Simulation summary

| compound | system | theory | remark | result |
|---|---|---|---|---|
| the reaction Mo(NH)F4* → Mo(NH)F3* + F* on Mo/N-terminated β-Mo2N(001) | - | optB88-vdW//rev-vdW-DF2 | the same calculation in rev-vdW-DF2 missed its lab check | activation barrier relative to the adsorbed reactant 0.59 eV |
| the aqueous cleavage of the Ge-H bond of GeH(GeH3)2-H (a cluster model of germanium) by OH⁻ | 3 further explicit waters, etchant at 1 mol/L, direct path with no adduct | DLPNO-CCSD(T)/CBS//B3LYP-D4 plus ωB97M-V/SMD solvation | this method missed its lab check; the change with temperature is unreliable; rough, as its top isn't a saddle; ωB97M-V's barriers for Ge and SiGe are far above those from measured etch rates | log10 of the pseudo-first-order Eyring rate constant per bond in s⁻¹ at 80 °C and 1 mol/L etchant -8.5 |